First-principles data

[PBEsol] ZnInGaO4 (indium gallium zinc oxide) (R3m), substitutional Rh impurity at the In site, ordered structure, neutral charge state: on-site force constant of Rh along the softest direction = 28.1 eV/Å², intermediate principal on-site spring constant k_mid of rhodium = 32.2 eV/Å², largest eigenvalue of the on-site force-constant matrix of Rh = 32.2 eV/Å²
[r2SCAN] diamond cubic Si (Fd-3m), Rh on Si's site, neutral, 1 unpaired electron (remark: rough, as its electronic state depends on the k-points): on-site force constant of Rh along the softest direction = 13.5 eV/Å², intermediate principal on-site spring constant k_mid of rhodium = 13.5 eV/Å², largest eigenvalue of the on-site force-constant matrix of Rh = 16.4 eV/Å²